First-principles data

adsorbate-free anatase TiO2(001), etch step *TiCl2 + HCl(g) → *TiCl2-Cl + H (on 1 O) (HCl splitting its H-Cl bond; once the site has reacted with 2 HCl), surface area of 1.28 nm² per cell by RPBE//r2SCAN+rVV10 (remark: not checked against measurements; the reference surface relaxed to a lower form; the surface is metastable, as it has a lower form) => ΔE‡ relative to the adsorbed state 0.10 eV, apparent activation barrier relative to the separated reactants 0.24 eV, reverse barrier 0.38 eV, Ea,overall (largest rise from any state to a later one) 0.24 eV
diamond(100)-(2×1), with one H on each dimer atom, etch step (*C)2(*CH)CH → the surface without it + CH2(g) (CH2 leaving, with its neighbour's H), 1.01 nm² cell by HSE06-D3(BJ)//r2SCAN+rVV10 (remark: r2SCAN+rVV10 missed its lab check on barriers; a spin crossing wasn't calculated; for the first to leave a perfect terrace; its electronic state is in doubt; no saddle was found; other bonds change too) => E_act 11.18 eV